Relaxed structures from a DFT study of the gas-phase reaction Ru(cyclo[CHCHCHCHN])(EtCp) + Si(CH3)(OSiH3)3 → Ru(cyclo[CHCHCHCHN])(CH3) + Si(OSiH3)3(cyclo[C(CH2CH3)CHCHCHCH]); second reactant: a molecular model of a methyl, surface modeled: a low-k organosilicate

They can include metastable forms and fragments. Learned potentials proposed many of the starting structures.

A free molecule (5 C, 7 H, 1 N and 1 Ru atoms, singlet), relaxed in ωB97X-D3(BJ):
14
pbc="F F F"
Ru -0.068 -0.561 0.596
C 0.316 0.71 2.135
H 0.507 1.78 1.956
H -0.548 0.623 2.831
H 1.194 0.286 2.673
C -0.697 0.577 -1.027
H -1.179 1.551 -0.961
C 0.701 0.291 -1.138
H 1.53 0.996 -1.177
C 0.783 -1.147 -1.23
H 1.685 -1.75 -1.338
N -0.457 -1.739 -1.249
C -1.348 -0.71 -1.061
H -2.419 -0.908 -1.011

The products' complex (12 C, 25 H, 1 N, 3 O, 1 Ru and 4 Si atoms, singlet), relaxed in ωB97X-D3(BJ):
46
pbc="F F F"
Ru -0.07 0.888 -1.837
C 0.416 -3.925 0.238
H -0.634 -4.211 0.075
H 0.93 -4.776 0.711
H 0.874 -3.765 -0.75
C 0.526 -2.682 1.121
H 1.586 -2.436 1.293
H 0.099 -2.9 2.114
C -0.179 -1.413 0.551
C 0.381 -1.077 -0.83
H 1.433 -1.281 -1.032
C -0.637 -1.249 -1.778
H -0.481 -1.531 -2.821
C -1.891 -1.575 -1.065
H -2.858 -1.703 -1.555
C -1.64 -1.669 0.253
H -2.376 -1.883 1.032
C 1.112 1.853 -3.548
H 2.186 2.022 -3.506
C 0.084 2.728 -3.072
H 0.203 3.73 -2.661
C -1.143 2.059 -3.371
H -2.156 2.415 -3.183
N -0.924 0.838 -3.932
C 0.458 0.709 -4.034
H 0.902 -0.176 -4.488
C 1.757 1.25 -0.783
H 2.512 0.602 -1.253
H 1.795 1.041 0.293
H 2.071 2.295 -0.916
Si -0.064 -0.121 1.9
O -0.579 1.358 1.476
Si -0.61 2.19 0.04
H -1.346 0.852 -0.899
H 0.343 3.324 0.192
H -1.945 2.858 -0.021
O 1.473 -0.047 2.445
Si 2.284 1.032 3.382
H 2.646 2.231 2.585
H 1.445 1.447 4.536
H 3.519 0.374 3.874
O -1.015 -0.609 3.138
Si -2.321 0.087 3.852
H -1.954 1.38 4.483
H -3.398 0.313 2.854
H -2.811 -0.85 4.894

An intermediate (12 C, 25 H, 1 N, 3 O, 1 Ru and 4 Si atoms, singlet), relaxed in ωB97X-D3(BJ):
46
pbc="F F F"
Ru 0.433 0.16 -1.327
C 1.092 4.209 0.953
H 1.61 4.738 0.136
H 1.86 3.837 1.65
H 0.47 4.94 1.492
C 0.235 3.06 0.413
H -0.283 2.554 1.24
H -0.541 3.448 -0.264
C 1.073 2.054 -0.321
C 1.773 0.95 0.269
H 1.752 0.693 1.326
C 2.571 0.323 -0.737
H 3.218 -0.541 -0.589
C 2.356 1.03 -1.954
H 2.822 0.812 -2.914
C 1.425 2.093 -1.7
H 1.058 2.819 -2.426
C 0.641 -1.176 -2.895
H 1.66 -1.241 -3.272
C 0.022 -1.991 -1.889
H 0.516 -2.821 -1.382
C -1.421 -1.997 -2.292
H -2.182 -2.692 -1.932
N -1.696 -1.048 -3.107
C -0.447 -0.348 -3.316
H -0.408 0.398 -4.111
C -1.584 0.803 -0.931
H -2.371 0.05 -1.033
H -1.76 1.563 -1.706
H -1.699 1.293 0.044
Si -0.362 -0.953 0.551
O -1.753 -1.843 0.548
Si -2.022 -3.397 0.994
H -1.39 -4.33 0.024
H -3.489 -3.62 0.998
H -1.477 -3.681 2.346
O 0.798 -2.022 1.086
Si 1.485 -2.191 2.563
H 2.44 -1.077 2.819
H 0.478 -2.206 3.654
H 2.236 -3.472 2.572
O -0.576 0.041 1.869
Si -1.855 0.155 2.892
H -1.458 1.082 3.982
H -2.204 -1.163 3.482
H -3.046 0.705 2.195
